| Formula | Functional | Remark | Result |
|---|---|---|---|
| Pnma PdSi(011) on F-43m GaP(100) | r2SCAN+rVV10 with HSE06 band edges | this method failed a lab check: a barrier's change between two metals on one substrate | electron barrier 1.20 eV; hole barrier 1.01 eV |
| β-ThCl4 (100) deposited on hexagonal CaP (10-10) | r2SCAN+rVV10 | - | work of separation 0.530 J/m²; shortest distance across 2.70 Å; interface dipole 1.47 eV |
| Im-3m W(100) on Pnma GeS(100) | r2SCAN+rVV10 with HSE06 band edges | this method failed a lab check: a barrier's change between two metals on one substrate | electron barrier 0.452 eV; hole barrier 1.24 eV |
| cubic Ir (110) deposited on rhombohedral Bi2Te3 (0001) | r2SCAN+rVV10 | this method failed a lab check: work of separation | work of separation 2.30 J/m² |